We ran r2SCAN meta-GGA on InGa₂AlSb₄ (C2/m, no. 12) and found that its mean distance from the Sb site to its 6 nearest neighbours is 2.928 Å. When Ga₂Sb₂Te₅Se (Cm, no. 8) is calculated with r²SCAN+D3(BJ), the mean distance from the Sb site to its 6 nearest neighbours is 3.051 Å. When ScSbSe3 (P21/m) is calculated with r2SCAN meta-GGA, the mean distance from the Sb site to its 6 nearest neighbours is 2.949 Å.